Q: What does r2SCAN meta-GGA give for NiMg3O4 (space group Pm-3m)?
A: The largest spin moment on one atom is 1.572 μB.

Task: estimate the TM result for MnF3 (space group R-3c) (on the lattice of CoF3).
Answer: largest spin moment on one atom 3.730 μB
Experimentally, unstrained MnF3 (monoclinic, C2/c) has an ordered moment of 4 μB (for Mn, 4.2 K).

Task: estimate the DFT-LDA result for FeMnSi8 (space group Cmmm) (remark: doubtful).
Answer: largest spin moment on one atom 0.000 μB

Task: estimate the optB88-vdW+U result for MnCdS2 (space group Pmm2) (remark: not the ground state).
Answer: largest spin moment on one atom 4.599 μB